1. ZrNH (space group F-43m), (110) surface, 8.8 Å thick: TASK electron affinity 1.98 eV